Computed values

GaAl7N8 (Cm), Fe on Al's site, an ordered alloy, on the 2a site with 4 N neighbours at a mean 1.90 Å by r2SCAN -> local moment on the Fe atom (charge 0, in its PAW sphere) 3.90 μB, local moment on the Fe atom (charge -1, in its PAW sphere) 3.42 μB
cubic SrTiO3 (Pm-3m), Fe on Sr's site by r2SCAN -> local moment on the Fe atom (charge 0, in its PAW sphere) 3.62 μB, local moment on the Fe atom (charge -1, in its PAW sphere) 3.32 μB